DFT results

Crystal	Symmetry	Theory	Result
Cs₃Mn₂InCl₉	#164	r2SCAN+U+rVV10	atomic volume 27.8 Å^3/atom
Mg₅Ga₄Bi	#123	r2SCAN	interband ε2 at 0.5 eV 170; interband ε2 at 0.75 eV 71; interband ε2 at 1 eV 29; interband ε2 at 1.25 eV 14; interband ε2 at 1.5 eV 7.6; interband ε2 at 2 eV 3.3